Computed values

Mg2Cu3Ge (space group P6_3/mmc) was studied in SCAN+rVV10, where its electronic density of states near the Fermi level (within about 0.4 eV) equals 0.205 states/eV per atom. A Bi substitutional on S (site 2 of 6) in NbWS3Se (space group P3m1) (substitution level 1/24) was studied in HSE06+D3(BJ) (remark: doubtful: the cells may differ in a second way, such as a distortion that only some of them made, so their differences needn't come from the stated change), where its electronic density of states near the Fermi level (within about 0.4 eV) equals 0.325 states/eV per atom.